Q: What does r2SCAN give for the (11-20) face of 8H-SiC (P63mc, No. 186)?
A: The surface energy is 3.12 J/m2.
Experiment gives SiC (hexagonal, P63mc) a mean surface energy of 3 J/m².